DFT results

[r2SCAN] TaNb₂O₅ [P2₁/m, #11]: density = 8.30 g/cm³, energy above competing phases = 70 meV/atom, cohesive energy = 7.04 eV/atom, states at Fermi level = 0.17 per eV per atom
[r²SCAN+rVV10] Be2TeSe [P4/nmm]: calculated band gap = 1.96 eV
[r2SCAN] YIrB [I4₁md, #109]: volume = 16.3 Å³ per atom
[r2SCAN] LaYIrO5 [Pmmn]: energy of formation = -2.63 eV per atom
[r2SCAN] MgVCrCuZnSn [P1, #1] (remark: the magnetic order is undecided): net moment = 0.00 μB per atom
[HSE06] tetragonal LiYO₂ [I4₁/amd, #141]: calculated least direct gap = 5.95 eV
[r2SCAN] CrH₂(213) [I4/mmm, #139]: surface energy = 0.90 J/m²
[r²SCAN+rVV10] HgGeTe [P3m1, #156]: energy of formation = 0.02 eV per atom
[r²SCAN+rVV10] ZnSnSiO5 [Cmme]: volume = 11.8 Å³ per atom
[G0W0 from r²SCAN] (NH₄)₂Rb₃Al₄TaF₂₂ [P1, #1]: least direct gap by G0W0 from r2SCAN = 8.05 eV, excess of the least direct gap over the band gap by G0W0 from r2SCAN = 0.00 eV
[r²SCAN+U] ZnCrRhO₄ [Imma, #74]: energy of formation = -1.75 eV per atom
[r2SCAN] Ta₆ReAu [Pm3̄, #200]: net moment = 0.00 μB per atom
[r²SCAN+rVV10] Y2Te2S [C2/c]: density = 4.90 g/cm³, energy above competing phases = 14 meV/atom, cohesive energy = 5.27 eV/atom
[r²SCAN+rVV10] Ag₁₂Au₃Te₆SBr [R3, #146]: volume = 23.3 Å³ per atom
[r²SCAN+DMFT at 600 K with no U on the anions and a fixed double counting, paramagnetic] CaNiN [P4₂/mmc, #131], double counting: fixed, bands: r2scan, kelvin: 600: paramagnet's gap by DMFT = 0.0 eV, mass enhancement by DMFT = 1.35, electronic heat capacity coefficient γ by DMFT, per formula unit = 4.0 mJ/(mol K²), paramagnet's largest lasting local moment along one axis by DMFT = 0.12 μB, largest instantaneous local moment along one axis by DMFT = 1.03 μB
[r²SCAN+rVV10] AuZn₂Bi [P4/mmm, #123]: net moment = 0.00 μB per atom